{"formula": "CuCdZnO3", "sg": "P-3m1", "xc": "DFT (r2SCAN)", "volumetric mass density [g/cm³]": 7.527, "average nearest-neighbor distance ⟨d_NN⟩ [Å]": 2.169, "length of lattice vector a [Å]": 3.104, "c [Å]": 15.30, "Cu-site bond length averaged over the 6 nearest neighbours [Å]": 2.136}
{"formula": "Sc4S3O5", "sg": "Cm", "xc": "DFT (r2SCAN)", "volumetric mass density [g/cm³]": 3.042, "average nearest-neighbor distance ⟨d_NN⟩ [Å]": 1.943, "length of lattice vector a [Å]": 16.04, "cell parameter along the b axis [Å]": 3.498, "c [Å]": 7.497, "lattice angle β of the conventional cell [degrees]": 112.5}